## unsupported (110) nanosheet of 10 cation layers taken from cubic rock-salt ZnO (Fm-3m), 2×2 cell, with 5 H2O taken up on each face per 51 Å² cell
LDA on r2SCAN+rVV10 geometries results
remark: not checked against measurements
energy above the bulk hexagonal wurtzite phase (P63mc) plus free H2O at 0 K: 67.4 meV per cation
E_parent − E_wurtzite, wurtzite being P63mc: 216.6 meV per cation

## breaking of the Zr-O bond by HF(aq) in zirconium silicate modeled as the cluster Zr(OSiH3)2(OH)-OSiH3, 3 further explicit waters, etchant at 1 mol/L, a path on which the metal first binds the new group
PBE0-D3(BJ)/SMD//B3LYP-D4 results
remark: this method missed its lab check; the change with temperature is unreliable; the metal has fewer neighbors than in many solids, so may react far more easily than its film; the metal may hold too few waters; ωB97M-V's barriers on metals are below measured ones; forms with a further bridge, which can be much lower, were left out
decadic logarithm of the Eyring–Polanyi rate per bond in s⁻¹ at 80 °C with etchant at 1 mol dm⁻³: 5.5

## CuAu-type InGaAs2, palladium on the gallium site, net spin 1 μB at charge 0 and 0 μB at charge -1
r²SCAN results
remark: one charge would lose its carrier to a band
mass-weighted displacement ΔQ between charge states 0 and -1: 3.53 amu^½ Å
maximum atomic displacement between charge states 0 and -1: 0.21 Å

## Ge(111), each top Ge atom capped by one H, after adsorption of 1.6 HCl nm⁻², 1.25 nm² cell
r2SCAN+rVV10 results
remark: a rebuilt layer, which a real surface needn't reach; from a provisional projection
⟨ICOHP⟩ of Cl–H bonds, added Cl bound to 1 H: -7.66 eV
mean Cl-H bond order (ICOBI) for added Cl bonded to 1 H: 0.87

## Ga7AlAs8 (F-43m), rhodium on the gallium site, an ordered alloy, on the 4a site with 4 As neighbours at a mean 2.46 Å
HSE results
nearest-neighbour distance dNN of Rh (neighbour: As), charge +1: 2.37 Å
off-centre displacement of the Rh atom at charge +1: 0.00 Å
nearest-neighbour distance dNN of Rh (neighbour: As), charge 0: 2.36 Å
off-centre displacement of the Rh atom at charge 0: 0.12 Å
nearest-neighbour distance dNN of Rh (neighbour: As), charge -1: 2.36 Å
off-centre displacement of the Rh atom at charge -1: 0.10 Å

## amorphous In-Ga-Zn oxide (In:Ga:Zn = 3:2:1), O atom (bonded to 1 In and 2 Ga; 3.70 Å from the defect) at interstitial H (charge -1; as H on metal; nearest metals In at 1.8 Å, Ga at 2.0 Å, Zn at 2.0 Å, Ga at 2.8 Å and Ga at 3.1 Å)
r²SCAN results
remark: not checked against measurements; a learned potential made the glass; usually not the lowest form at this charge; without the cell's charged background, about 0.2 eV higher per unit of positive charge; with the core hole its sign may differ
O 1s BE shift (initial state only) vs. mean O BE of the defect-free film: -0.21 eV
initial-state O 1s core-level shift (CLS) from the same atom's binding energy in the pristine structure: -0.39 eV

## indium zinc oxide (amorphous, 1 In per 1 Zn), In atom (bonded to 6 O at 2.12 to 2.55 Å), defect-free, quenched sample 5
LAK on r2SCAN geometries results
remark: such values missed their lab check, which had only other elements; a learned potential made the glass
¹¹⁵In nuclear quadrupole coupling constant (C_Q): 98 MHz

## reaction Ti(N(CH3)2)3(Cp)* → Ti(cyclo[CCHCHCHCH])(N(CH3)2)3* + H* on Si-terminated C54-TiSi2(111) precovered with 2.8 (Cp) per nm², 1.82 nm² cell
rev-vdW-DF2 results
remark: this method missed its lab check on clean surfaces' barriers
activation energy (Ea) relative to the adsorbed reactant state: 1.74 eV
Ea,app (from the gas-phase reactant): 1.06 eV

## bulkward diffusion of O at ε-TaN(10-11) (N termination), 1.2 O atoms/nm², from its most stable site up to 2.15 Å deep to that 2.15 to 4.3 Å deep
r2SCAN+rVV10 on rescaled rev-vdW-DF2 geometries results
remark: not checked against measurements; metastable, as a structure with a displaced host atom lies lower; a lower minimum on the outer side makes the barrier from there higher; the saddle leads to a state with a displaced host atom; not the effective barrier, as the route passes a lower minimum that would trap the atom
energy of the saddle point relative to the starting site, without zero-point energy: 1.40 eV

## intermediate 2 for HF/H3O⁺ cleavage of the Si–N bond of Si(NHSiH3)2F–NHSiH3, a cluster model of silicon nitride, in water, 3 further explicit waters, etchant at 1 mol/L, its parts already together, associative path; at this point: adduct
ωB97M-V/SMD//B3LYP-D4 results
Wiberg bond index (WBI) for the Si-N bond to the departing group: 0.56
intrinsic atomic orbital (IAO) charge of the departing nitrogen: -0.95 e

## Si-Si bond cleavage in SiH2(SiH3)-SiH3 (a cluster model of silicon) by OH⁻ in aqueous solution, 6 further explicit waters, etchant at 1 mol/L, associative path
LC-ωPBE-D3(BJ)/SMD//B3LYP-D4 results
remark: this method missed its lab check; the change with temperature is unreliable
decadic logarithm of the Eyring–Polanyi rate per bond in s⁻¹ at 80 °C with etchant at 1 mol dm⁻³: 0.7

## clean Cu(110) surface, one impact of a neutral 25 eV Ar atom, incident along the normal, on a line that passes 1.25 Å from Cu at the top and 1.01 Å from Cu 1.1 Å below the top, slab at 0 K, at the moment of the greatest force on the projectile
RPBE on r2SCAN geometries results
remark: not checked against measurements; one trajectory, not a mean
PE vs. resting slab + distant projectile: 14.16 eV